DFT results

monoclinic Ga₂Al₄P₃As₃ in #8 by DFT-HSE06 -> calculated largest energy gap near the Fermi level 2.014 eV, calculated electronic gap between occupied and empty levels 2.014 eV
Co₅Ni₂, film with its surfaces parallel to the (001) planes, film thickness ~11 Å, {210}-oriented with respect to the parent cubic axes, Fe in place of the outermost Co by DFT-r2SCAN -> net magnetization 1.69 μ_B/atom
monoclinic VPt₄Pd₂ in #12 by DFT-r2SCAN -> cell parameter a 8.736 Å, b 3.872 Å, cell length c 6.173 Å, ρ_calc 16.79 g/cm3, average distance from each atom to its closest neighbor 2.696 Å, lattice parameter β (conventional cell) 98.39 °
Mg4NiCu in P4/mcc, Li substituting for Mg, 6.25% Li by DFT-r2SCAN -> DOS within ~0.4 eV of EF 0.391 states/eV per atom
Ga4AlSb5 in I-4m2, (100) surface, 6.5 Å film by DFT-r2SCAN -> ionisation energy 4.88 eV
hexagonal Hf₃IrAl₃Si₂ in #189 by PET-OMat-S (machine-learned potential) -> compression modulus 143 GPa
monoclinic TiSn₂TaSe₈ in #12 by r2SCAN+D3(BJ) -> cell parameter a 25.53 Å, b 3.678 Å, cell length c 6.376 Å
(110) tetragonal La₅Cu₄Zn surface in #123, 7.6 Å slab by HSEsol -> work function φ 2.96 eV